According to TASK, Ag1 Cd1 O4 V1 (space group Fdd2) has an excess of the minimum direct energy gap over Eg (DFT, TASK functional) of 0.00 eV. According to TASK, LiGaF3 (space group P-31m) has an excess of the minimum direct energy gap over Eg (DFT, TASK functional) of 0.00 eV. According to TASK, AlPO4 (space group P21) has an excess of the minimum direct energy gap over Eg (DFT, TASK functional) of 0.00 eV. According to TASK, In1 Li3 P2 (space group I-42d) has an excess of the minimum direct energy gap over Eg (DFT, TASK functional) of 0.00 eV. According to TASK, Br3 Cl3 Li4 Na2 (space group Cm) has an excess of the minimum direct energy gap over Eg (DFT, TASK functional) of 0.03 eV. According to TASK, epsilon-vanadyl phosphate (space group Cc) has an excess of the minimum direct energy gap over Eg (DFT, TASK functional) of 0.03 eV.